First-principles data

| Crystal | Symmetry | Case | Functional | Remark | Result |
|---|---|---|---|---|---|
| Ra₂ScWO₆ | #225 | Ta(W) defect, 1/4 substitution | r2SCAN | - | density of states within about 0.4 eV of the Fermi level 0.272 states/eV per atom |
| Cu₂Ag₇ | #162 | - | HSE06 | - | density of states within about 0.4 eV of the Fermi level 0.218 states/eV per atom |
| Ir₃Si | #140 | Hf(Ir) defect (13-fold site), 1/24 substitution | TASK | - | density of states within about 0.4 eV of the Fermi level 0.501 states/eV per atom |
| HfZr₅NbN₇ | #160 | Hf(Zr) (q = 0) defect (site 4 of 5), simulation box of 42 atoms | r2SCAN | - | density of states within about 0.4 eV of the Fermi level 0.328 states/eV per atom |
| Pt2Au13 | P-1 | neutral O interstitial, 30-atom cell | r2SCAN | - | density of states within about 0.4 eV of the Fermi level 0.323 states/eV per atom |
| Cu3Au-type Ni₃In | - | Mn(Ni) defect, with 4.17% manganese | HSE06 | doubtful: this method may have relaxed the cell to another structure than the given one | density of states within about 0.4 eV of the Fermi level 0.314 states/eV per atom; spin polarisation near the Fermi level -15.56 %; net spin moment of the cell 16.2 μB; largest spin moment on one atom 4.161 μB |
| L12 Ni3Ge | Pm-3m | - | LDA | - | density of states within about 0.4 eV of the Fermi level 0.695 states/eV per atom |
| MnFe₅Ni | #160 | Co(Fe) defect (site 4 of 5), with 20% cobalt | MS0 | - | density of states within about 0.4 eV of the Fermi level 0.843 states/eV per atom; spin polarisation near the Fermi level -56.06 %; net spin moment of the cell 17.14 μB; largest spin moment on one atom 3.332 μB |